Computed values

| Compound | System | Method | Remark | Result |
|---|---|---|---|---|
| cubic yttrium(III) oxide | Zn_Y, on the Y site with 6 O neighbours at a mean 2.28 Å, net spin 2 μB at charge +1 and 1 μB at charge 0 | DD-r²SCAN | the same atoms are lower as another defect; the host also self-traps holes; such barriers missed their lab check, and real ones can be far lower | Eb (Marcus), hole capture, q = 0 0.02 eV |
| m-zirconium oxide | As_Zr, net spin 0 μB at charge +1 and 1 μB at charge 0 | DD-r²SCAN | one charge is never the lowest (negative U); one vibration describes it poorly; the carrier changes its orbital on the way; such barriers missed their lab check, and real ones can be far lower | Marcus barrier for conduction-band electron capture by the +1 charge state 0.05 eV |